First-principles data

amorphous SiO2 surface with an OH density of 4.1 nm⁻², tetrakis(dimethylamido)zirconium adsorbed on a full inhibitor layer of bis(dimethylamino)dimethylsilane (bound by SiMe2(NMe2)2 + H* → SiC4H12N* + C2H7N; 2.1 per nm²), in-plane cell area 1.45 nm² | ωB97M-V//r²SCAN+rVV10 (remark: not checked against measurements; one patch of a glass that a learned potential made; the slab has a lower form) | molecular adsorption energy, E(surface + molecule) − E(surface) − E(molecule) -0.81 eV
Ge(100)-(2×1), with one H on each dimer atom, etch step (*Ge)2(*GeH)GeH + CF2(g) → (*Ge)2GeH-CF2-*GeH (CF2 inserting into the Ge-Ge dimer bond), 1.28 nm² cell | HSE06-D3(BJ)//r²SCAN+rVV10 with a ωB97M-V cluster correction (remark: r2SCAN+rVV10 missed its lab check on barriers) | intrinsic activation barrier (referenced to the adsorbed reactants) 1.11 eV | relative TS energy (separated reactants = 0) 0.95 eV | reverse barrier height 2.89 eV | ΔE‡_overall (maximum of Ej − Ei with state j after state i) 1.11 eV
SrTiO3-based perovskite alloy with 1 La on the Sr sublattice and 1 Al on the Ti sublattice per 4 formula units, lowest arrangement found, (111) film clamped to the lattice of SrRuO3, space group P1, pseudocubic axes a ≤ b ≤ c, single domain at 0 K and fixed strain | DFT (PBEsol) (remark: the same calculation in r2SCAN+rVV10 missed its lab check; functionals disagree on how polar it is; for one orientation of the dopants; the cell is polar, so this may be a frozen ferroelectric's response; omits the quantum motion that keeps real SrTiO3 non-polar) | min. principal dielectric constant (static) 78.4 | intermediate principal component of the diagonalized static dielectric tensor 122 | maximum static dielectric eigenvalue ε_max 192
N2H4* dissociation to 2 NH2* on Ru(10-11) | harmonic transition-state theory on rev-vdW-DF2 (remark: this method missed its lab check on barriers) | log10 of the forward rate coefficient in s⁻¹ at 200 °C 10.0 | log10 of the forward rate coefficient in s⁻¹ at 300 °C 10.5 | log10 of the forward rate coefficient in s⁻¹ at 400 °C 10.9 | log10(k_rev/s⁻¹) at 300 °C, per site at unit coverages -8.3 | log10 of the reactive uptake coefficient per gas-surface collision at T = 300 °C 0.0
InAs (F-43m) with Mg replacing 3.7% of the In atoms (6.6×10²⁰ cm⁻³), periodically repeated neutral impurity, at the pure host's r2SCAN+rVV10 lattice constants, SOC not included | DFT (r2SCAN) (remark: not checked against measurements) | shift of the valence band maximum on doping, referenced to the host atomic cores 0.030 eV | retained spectral weight at the valence band maximum (VBM) 99 % | Mg character of the VBM 0.3 % | CBM energy of the doped crystal relative to the pristine CBM, after alignment at the host cores 0.106 eV | spectral weight PKm(k) of the conduction band edge state 97 % | magnesium character of the conduction band edge 0.4 %
AlAs (F-43m), in tension along [100], other stresses relaxed | DFT (r2SCAN) | true tensile stress at 30% strain 25.7 GPa | true tensile stress at 32.5% strain 26.2 GPa | true tensile stress at 35% strain 26.3 GPa | true tensile stress at 37.5% strain 25.7 GPa
SiF2CH3* decomposition to CH3* + SiF2* on an Si-terminated MnP-type RhSi(011) slab with axes labelled so that b < a < c | RPBE//rev-vdW-DF2 | activation energy from the adsorbed reactant 0.59 eV
rutile MgF2, P_i defect | G0W0 from r²SCAN + r²SCAN relaxation energies (remark: a lower state may be missing; a charge may not be stable; the host's gap may be too narrow; not converged with the cell's size; not checked against measurements) | (−1/−2) CTL above the VBM 10.32 eV
(Mg_Al + Hf_Al) pair at the 180° (21-30) DW in wz-AlN, stepped IDB* (a kink each 2½ cells), propagating through movement of those kinks, net defect charge 0, defect coordinates (0.333, 0.667, 0) and (-0.667, -0.333, 0) referred to the cell of the nonpolar parent phase, one defect in each 82 Å² of wall | PBEsol on r²SCAN+rVV10 geometries (remark: not checked against measurements) | overall migration barrier of the domain wall past the defect in the easier direction 1.060 eV | overall migration barrier of the domain wall past the defect in the harder direction 1.122 eV | domain-wall propagation barrier in the absence of the defect, at equal wall area 0.940 eV
tetragonal BaTiO3 (P4mm), C on O's site, on the 2c site with 2 Ti neighbours at a mean 1.99 Å | DFT (r2SCAN) (remark: the perfect host is probably unstable at 0 K; the spin is unsure) | number of unpaired electrons in the +4 charge state 0.0 | number of unpaired electrons in the 0 charge state 2 | number of unpaired electrons in the -1 charge state 1 | number of unpaired electrons in the -2 charge state 0.0 | C site-projected magnetic moment inside the PAW augmentation sphere, defect charge 0 0.76 μ_B | C site-projected magnetic moment inside the PAW augmentation sphere, defect charge -1 0.35 μ_B
perovskite phase of NaTaO3, (001) film at +3% biaxial strain, space group Cc, pseudocubic axes a ≤ b | DFT (PBEsol) (remark: not checked against measurements; the cell is polar, so this may be a frozen ferroelectric's response; the soft mode is very sensitive to the pseudopotentials) | ionic polarisation using formal charges 25.8 μC/cm2
MoSi2 (I4/mmm, no. 139), freestanding (110) thin film (t = 1.36 nm), number of atomic layers N = 6 | PBEsol on rescaled r²SCAN geometries | density of states at the Fermi level 0.342 states/(eV atom)
NiAl(110) (Al/Ni termination) with an N,N'-dimethylacetamidinate adlayer, 0.94 nm² cell, Me-amd: N,N'-dimethylacetamidinate | rev-vdW-DF2 (remark: not checked against measurements) | adlayer formation energy per adsorbate at 1.1 nm⁻², from CH4(g), NH3(g) and H2(g) 3.18 eV | adlayer formation energy per adsorbate at 2.1 nm⁻², from CH4(g), NH3(g) and H2(g) 3.20 eV | adlayer formation energy per adsorbate at 3.2 nm⁻², from CH4(g), NH3(g) and H2(g) 3.38 eV | adlayer formation energy per adsorbate at 4.3 nm⁻², from CH4(g), NH3(g) and H2(g) 3.82 eV
bare monoclinic-phase ZrO2 (-111) substrate, N atom (bonded to 2 C and Si, and to Zr of the surface; one of 2 alike) of intact adsorbed SiMe2(NMe2)2, surface coverage 0.75 nm⁻² | r²SCAN ΔSCF on r²SCAN+rVV10 geometries (remark: not checked against measurements) | N 1s binding energy shift relative to N bonded to 2 C and one Si in gas-phase SiMe2(NMe2)2 0.82 eV | N 1s BE shift (initial-state only, vs. N bound to 2 C and Si in (Me2N)2SiMe2 gas) 2.16 eV | final-state contribution to the N 1s binding-energy shift relative to N bonded to 2 C and Si in gas-phase SiMe2(NMe2)2 -1.34 eV
the reaction cyclo[C(CHC)CCCHCH]* → CCHCHC(C)CHC* on Ir(111) | harmonic transition-state theory on r²SCAN+rVV10//rev-vdW-DF2 (remark: the same calculation in rev-vdW-DF2 missed its lab check on barriers; the saddle has no imaginary mode on a rigid slab; DFT didn't follow the whole path) | log10 of the forward rate coefficient in s⁻¹ at 200 °C 11.7 | log10 of the forward rate coefficient in s⁻¹ at 300 °C 11.9 | log10 of the forward rate coefficient in s⁻¹ at 400 °C 12.1 | log10 kr (s⁻¹) for the reverse reaction at 300 °C 2.2
the reaction SiHCH3* → SiCH3* + H* on Si-terminated tetragonal WSi2(112) | r²SCAN+rVV10//rev-vdW-DF2 (remark: not checked against measurements) | surface reaction energy ΔE, each adsorbate in its own cell -0.30 eV
layered hexagonal phase of ZnO with a cadmium cation fraction of 16.7%, constrained to stay flat, 0 GPa, Zn40Cd8O48 quasirandom supercell, single configuration | r²SCAN+rVV10 | effective CN of Zn 4.3 | mean Zn bond length 2.027 Å | effective CN of Cd 4.8 | mean Cd bond length 2.215 Å | effective CN of O 4.3 | mean O bond length 2.050 Å
unpassivated, adsorbate-free Si(001) surface, 2×1, reaction SiH2Br2(g) → SiH2Br* + Br* (dissociative adsorption; the two halves go to the two atoms of one dimer) at whichever two nearby dimer atoms give the lowest path (bare Si and bare Si), in-plane supercell area 2.36 nm² | transition-state theory on RPBE//r²SCAN+rVV10 (remark: r2SCAN+rVV10 missed its lab check on barriers) | decadic logarithm of the rate per available site in 1/s, from the gas phase over the barrier, at 1 Torr and 400 °C -0.5 | decadic logarithm of the rate per available site in 1/s, from the gas phase over the barrier, at 1 Torr and 600 °C -0.2 | decadic logarithm of the rate per available site in 1/s, from the gas phase over the barrier, at 1 Torr and 800 °C 0.1 | decadic logarithm of the rate per available site in 1/s, from the gas phase over the barrier, at 1 Torr and 1000 °C 0.3
the reaction NiCp(NO)* + H* → Ni(NO)* + CpH* on Ni-terminated δ-Ni2Si(100) (axes b < a < c) | rev-vdW-DF2 (remark: this method puts whole depositions too far uphill) | surface reaction energy ΔE, each adsorbate in its own cell -0.12 eV
amorphous InGaZnO_x (In/Ga/Zn molar ratio 2/1/2), Ga atom (neighbours O at 1.89, 1.90, 1.93 and 1.96 Å; H at 1.74 Å; nearest metal Zn at 2.78 Å; 1.74 Å from the defect) at interstitial H (charge -1; as H on metal; nearest metals Ga at 1.7 Å, Ga at 1.8 Å, In at 2.7 Å, Zn at 3.0 Å and Ga at 3.3 Å) | LAK on r²SCAN geometries (remark: such values missed their lab check; a learned potential made the glass; usually not the lowest form at this charge) | ⁷¹Ga NMR quadrupolar coupling parameter C_Q 20.7 MHz | quadrupolar asymmetry parameter ηQ 0.55
bare Mo(110) versus amorphous Si3N4 with 4.3 NH2 and 4.3 NH per nm², initial uptake of bis(ethylbenzene)molybdenum after the inhibitor ethanol (100 Pa; a layer with a one-molecule gap in each cell wherever it stays), at 10 Pa precursor | transition-state theory on r²SCAN+rVV10 (no better than guessing on published processes) (remark: this method missed its lab check on sticking probabilities; first steps on ideal surfaces, not a film's selectivity; one patch of a glass that a learned potential made; the slab has a lower form; this approach missed its lab check on selectivity; uptake on Mo(110) is rough; uptake on Si3N4 is rough) | base-10 logarithm of the uptake rate on Mo(110) relative to Si3N4 at 150 °C 12.3 | base-10 logarithm of the uptake rate on Mo(110) relative to Si3N4 at 250 °C 10.1 | base-10 logarithm of the uptake rate on Mo(110) relative to Si3N4 at 350 °C 8.6
4H-SiC (P6_3mc, no. 186), V_Si-N_C complex, 4H polytype, charge 0, spin 3/2, on the hexagonal site of C and the quasi-cubic site of Si, about Cs symmetry, nucleus: Si with 4 C at 1.85 to 1.89 Å, 1.85 Å from the atom with the most spin, mean of 4 alike | PBEsol on HSE06 geometries (remark: a state with opposed spins is lower; not HSE06's ground state; the isotropic part lacks core polarization) | isotropic ²⁹Si hyperfine parameter A_iso 8.09 MHz | anisotropic ²⁹Si hyperfine constant b (A∥ = a + 2b) 0.15 MHz
gas-phase reaction Hf(OMe)3(OiPr) → Hf(OMe)3 + OiPr | a collision-limit estimate on PBE0-D3(BJ) (remark: not checked against measurements) | upper bound on log10(k∞/s⁻¹) at 200 °C -31.3 | upper bound on log10(k∞/s⁻¹) at 300 °C -22.1 | upper bound on log10(k∞/s⁻¹) at 400 °C -15.6
Pt (Fm-3m, no. 225), freestanding [100]-oriented nanowire, 1.25 nm in diameter,, 32 atoms per period | r²SCAN on rescaled PBEsol geometries (remark: not checked against measurements) | E − E_bulk per atom at 0 K 0.680 eV per atom | effective surface energy γ_eff at 0 K (excess energy per nominal area) 2.24 J/m2
gaseous PH2Me, name: methylphosphine | ωB97M-V without VV10//ωB97X-D3(BJ) | dipole moment μ 1.11 D
amorphous InGaZnO_x (In/Ga/Zn molar ratio 4/2/3), Zn atom (bonded to 4 O at 1.87 to 2.13 Å), no defects, quench #6 | LAK on r²SCAN geometries (remark: such values missed their lab check; a learned potential made the glass) | ⁶⁷Zn C_Q 36.2 MHz
isolated Li⁰–Na⁰ atom pair, most stable electronic state found, E = 0 for the dissociated atoms | scalar-relativistic MP2 (remark: not checked against measurements) | pair potential V(r) at r = 0.05 Å 6910.2 eV | pair potential V(r) at r = 0.07 Å 4445.6 eV | pair potential V(r) at r = 0.1 Å 2685.2 eV | pair potential V(r) at r = 0.125 Å 1902.6 eV | pair potential V(r) at r = 0.15 Å 1403.9 eV | pair potential V(r) at r = 0.2 Å 830.0 eV
gas-phase DI channel e⁻ + MoO2ClBr → 2e⁻ + MoO2Br⁺ + Cl | ωB97M-V//ωB97X-D3(BJ) (remark: not checked against measurements) | 0 K thermochemical limit for the reaction 13.42 eV
aqueous oxidation of the Si-H bond of Si(SiH3)(PH2)(OH)-H (a cluster model of silicon with phosphorus) by peracetic acid, stepwise oxidative pathway, 1 M etchant, 3 added explicit waters | ωB97M-V/SMD//B3LYP-D4 (remark: this method missed its lab check) | ΔEel(separated reactants → reactant complex) -37.7 kJ mol⁻¹ | electronic energy of TS1 (Si–O bond formation and 2 H transfers) relative to the separated reactants 21.1 kJ mol⁻¹ | electronic energy of INT (adduct) relative to infinitely separated reactants 10.2 kJ mol⁻¹ | electronic energy of the second transition state relative to the separated reactants (H-O forms, Si-H breaks, O-O breaks and H transfer) 60.1 kJ/mol | Eel(product complex) − Eel(separated reactants) -489.5 kJ mol⁻¹
gas-phase dissociative electron attachment e⁻ + TeMeCl → TeMe⁻ + Cl | ωB97M-V//ωB97X-D3(BJ) (remark: not checked against measurements) | 0 K thermochemical limit for the reaction 0.99 eV
Si2N2O/Si(001) interface, Si dangling bond (backed by three Si, a centre of the Pb family) near the interface, 0.8 Å into the Si from interface 1, total charge 0, reaction: Si• + HF → Si-F + H | HISS (remark: one path at one site in one model; the released atom ends up bonded, not free; an end point may not be fully relaxed; not checked against measurements) | reverse reaction barrier 2.12 eV
an isolated pair of neutral Sc and Os atoms, lowest electronic state found, spin-unrestricted | scalar-relativistic Hartree-Fock (remark: unlike r2SCAN's) | twice the total spin projection (2S_z) at 0.3 Å 1 | twice the total spin projection (2S_z) at 2 Å 3